PtO$_2$ [R$\bar{3}$m, No. 166]; r2SCAN+rVV10; mean Bader basin volume (Pt): 13.1 Å³; mean Bader basin volume (O): 11.2 Å³
Co$_3$Fe$_2$ [I4/mmm, No. 139]; r2SCAN meta-GGA; mean Bader basin volume (Fe): 10.8 Å³; mean Bader basin volume (Co): 11.6 Å³
ZnSr$_4$ [I4/m, No. 87]; r2SCAN meta-GGA; mean Bader basin volume (Sr): 39.6 Å³; mean Bader basin volume (Zn): 65.0 Å³
YPd2Zn10 [Fmmm]; r2SCAN meta-GGA; mean Bader basin volume (Y): 16.0 Å³; mean Bader basin volume (Pd): 17.9 Å³; mean Bader basin volume (Zn): 15.0 Å³
MnCr$_4$Ta$_5$ [P4/mmm, No. 123]; r2SCAN meta-GGA; mean Bader basin volume (Ta): 15.9 Å³; mean Bader basin volume (Cr): 13.3 Å³; mean Bader basin volume (Mn): 14.1 Å³
Zn$_{16}$RhSc$_2$ [R3m, No. 160]; r2SCAN meta-GGA; mean Bader basin volume (Sc): 12.8 Å³; mean Bader basin volume (Rh): 18.7 Å³; mean Bader basin volume (Zn): 14.9 Å³
TaCo3Zn2 [Cmmm]; r2SCAN meta-GGA; mean Bader basin volume (Ta): 13.3 Å³; mean Bader basin volume (Co): 12.8 Å³; mean Bader basin volume (Zn): 11.8 Å³
Pd$_3$Zr$_2$Si$_4$ [Cmce, No. 64]; r2SCAN meta-GGA; mean Bader basin volume (Zr): 14.4 Å³; mean Bader basin volume (Pd): 17.7 Å³; mean Bader basin volume (Si): 14.4 Å³
Ba2GeAs2 [P21/c]; r2SCAN+rVV10; mean Bader basin volume (Ba): 28.4 Å³; mean Bader basin volume (Ge): 23.3 Å³; mean Bader basin volume (As): 37.9 Å³
Zn$_2$Cu$_5$Sc [P4/mmm, No. 123]; r2SCAN meta-GGA; mean Bader basin volume (Sc): 10.3 Å³; mean Bader basin volume (Cu): 13.7 Å³; mean Bader basin volume (Zn): 13.6 Å³
La2ZnIn3 [Pmm2]; r2SCAN meta-GGA; mean Bader basin volume (La): 25.3 Å³; mean Bader basin volume (Zn): 23.2 Å³; mean Bader basin volume (In): 29.8 Å³
InCu$_4$Mg [F$\bar{4}$3m, No. 216]; r2SCAN meta-GGA; mean Bader basin volume (Mg): 5.9 Å³; mean Bader basin volume (Cu): 14.8 Å³; mean Bader basin volume (In): 20.3 Å³
AgK$_2$Br$_3$ [Pnma, No. 62]; r2SCAN+rVV10; mean Bader basin volume (K): 21.4 Å³; mean Bader basin volume (Ag): 23.3 Å³; mean Bader basin volume (Br): 39.1 Å³
Na2CeS3 [C2/m]; r2SCAN meta-GGA; mean Bader basin volume (Na): 9.5 Å³; mean Bader basin volume (Ce): 18.4 Å³; mean Bader basin volume (S): 34.4 Å³
AgLi$_2$AsSe$_4$ [I$\bar{4}$, No. 82]; r2SCAN+rVV10; mean Bader basin volume (Li): 3.9 Å³; mean Bader basin volume (Ag): 23.6 Å³; mean Bader basin volume (As): 18.0 Å³; mean Bader basin volume (Se): 36.3 Å³
V$_3$Tl$_2$LiF$_{12}$ [R$\bar{3}$m, No. 166]; r2SCAN+U; mean Bader basin volume (Li): 3.0 Å³; mean Bader basin volume (Tl): 34.3 Å³; mean Bader basin volume (V): 7.7 Å³; mean Bader basin volume (F): 14.7 Å³
Al$_2$Ga$_5$Sc$_5$ [C2/m, No. 12]; r2SCAN meta-GGA; mean Bader basin volume (Sc): 12.5 Å³; mean Bader basin volume (Ga): 26.3 Å³; mean Bader basin volume (Al): 14.5 Å³
Sn$_2$RhY$_2$ [C2/m, No. 12]; r2SCAN meta-GGA; mean Bader basin volume (Y): 17.1 Å³; mean Bader basin volume (Rh): 25.8 Å³; mean Bader basin volume (Sn): 30.2 Å³
Sr$_3$Ga$_3$Ge$_2$NbO$_{14}$ [P321, No. 150]; r2SCAN meta-GGA; mean Bader basin volume (Sr): 17.2 Å³; mean Bader basin volume (Ga): 8.2 Å³; mean Bader basin volume (Ge): 8.2 Å³; mean Bader basin volume (Nb): 8.8 Å³; mean Bader basin volume (O): 15.1 Å³
SrKF$_4$ [I4$_1$/amd, No. 141]; r2SCAN meta-GGA; mean Bader basin volume (K): 18.5 Å³; mean Bader basin volume (Sr): 16.6 Å³; mean Bader basin volume (F): 16.2 Å³
C$_{10}$H$_{13}$NO$_4$ [P$\bar{1}$, No. 2]; r2SCAN+rVV10; mean Bader basin volume (C): 8.1 Å³; mean Bader basin volume (H): 5.9 Å³; mean Bader basin volume (O): 16.5 Å³; mean Bader basin volume (N): 13.3 Å³
Sc3TaRu4 [I4/mmm]; r2SCAN meta-GGA; mean Bader basin volume (Sc): 9.8 Å³; mean Bader basin volume (Ta): 14.2 Å³; mean Bader basin volume (Ru): 21.2 Å³
YMg2Al [F-43m]; r2SCAN meta-GGA; mean Bader basin volume (Y): 20.2 Å³; mean Bader basin volume (Mg): 12.7 Å³; mean Bader basin volume (Al): 43.5 Å³
AgMgSb [Pnma, No. 62]; r2SCAN meta-GGA; mean Bader basin volume (Mg): 7.4 Å³; mean Bader basin volume (Ag): 21.9 Å³; mean Bader basin volume (Sb): 37.9 Å³
LaGeSe$_3$ [P2$_1$/c, No. 14]; r2SCAN+rVV10; mean Bader basin volume (La): 22.2 Å³; mean Bader basin volume (Ge): 15.7 Å³; mean Bader basin volume (Se): 31.6 Å³
antiperovskite Sm3InN; r2SCAN meta-GGA; mean Bader basin volume (Sm): 21.1 Å³; mean Bader basin volume (In): 41.9 Å³; mean Bader basin volume (N): 14.9 Å³
SnHgK$_2$ [Cmcm, No. 63]; r2SCAN meta-GGA; mean Bader basin volume (K): 26.3 Å³; mean Bader basin volume (Hg): 42.7 Å³; mean Bader basin volume (Sn): 55.3 Å³
Mg6RuO8 [Fm-3m]; r2SCAN meta-GGA; mean Bader basin volume (Mg): 4.6 Å³; mean Bader basin volume (Ru): 10.3 Å³; mean Bader basin volume (O): 14.1 Å³
ThAlTlS$_4$ [P2$_1$/m, No. 11]; r2SCAN+rVV10; mean Bader basin volume (Tl): 30.9 Å³; mean Bader basin volume (Al): 4.8 Å³; mean Bader basin volume (Th): 20.7 Å³; mean Bader basin volume (S): 30.2 Å³
WFeO$_4$ [Cmmm, No. 65]; r2SCAN+U; mean Bader basin volume (Fe): 7.6 Å³; mean Bader basin volume (W): 9.7 Å³; mean Bader basin volume (O): 12.1 Å³
SrIrAs [I41md]; r2SCAN meta-GGA; mean Bader basin volume (Sr): 17.9 Å³; mean Bader basin volume (Ir): 27.1 Å³; mean Bader basin volume (As): 23.0 Å³
RhNbGe [F$\bar{4}$3m, No. 216]; r2SCAN meta-GGA; mean Bader basin volume (Nb): 14.5 Å³; mean Bader basin volume (Rh): 19.6 Å³; mean Bader basin volume (Ge): 18.2 Å³